Simulation summary

rhombohedral CsNa2LaI6 in No. 146 was studied in SCAN+rVV10, where its calculated Eg (direct) equals 3.584 eV.
Within SCAN, stannite CuZn2InS4 in No. 121 (+2.4% uniaxial strain along [110]) is found to have a calculated Eg (direct) of 1.085 eV.